First-principles data

r2SCAN predicts that LaYAl2O6 (space group P4/mmm) has a mixing enthalpy with respect to Pm-3m LaAlO3 and Pm-3m YAlO3 of 5.799 meV per atom.
SevenNet-0 (machine-learned potential) predicts that trigonal LaY2Al3O9 (space group P-3m1) (remark: doubtful: the cell and its end members may not have kept one structure) has a mixing enthalpy with respect to Pm-3m LaAlO3 and Pm-3m YAlO3 of 1.558 meV per atom.